Simulation summary

* GaIn$_2$Sr$_4$ (R$\bar{3}$m, #166), (10$\bar{1}$1) facet, 9.5 Å thick film: PBEsol work function 2.79 eV
* Ca$_2$PdRhSn$_4$ (Amm2, #38), Rh$_{Sn}^{×}$ (next to 5 Ca, 2 Pd, 1 Rh and 4 Sn), relative to the pure elements, supercell of 32 atoms: HSE06 (remark: doubtful: it includes the strain energy of another functional's geometry) formation energy 0.60 eV
* Li5Sc3 (Cmmm): r2SCAN bulk modulus 28 GPa
* HfCoAl (P-62m), (10-10) surface, 11.8 Å film: HSE06 work function 4.10 eV
* CrNb$_3$ (Fm$\bar{3}$m, #225), V$_{Nb}^{×}$ (next to 4 Cr and 4 Nb), 32-atom host supercell: HSE06 density of states within about 0.4 eV of the Fermi level 0.866 states/eV per atom
* Ti2V2Mn (I4/mmm): r2SCAN+rVV10 computed band gap 0.00 eV
* AgCu$_4$Tb (F$\bar{4}$3m, #216), Li$_{Ag}$, 1-in-4 replacement: r2SCAN density of states within about 0.4 eV of the Fermi level 0.935 states/eV per atom, spin polarisation near the Fermi level -51.25 %, net spin moment of the cell 24.74 μB, largest spin moment on one atom 6.039 μB
* NbRu$_3$Ti$_2$, (110)-oriented slab, parent-cubic {110} orientation, with a thickness of about 9 Å: vdW-DF3-opt1 computed band gap 0.00 eV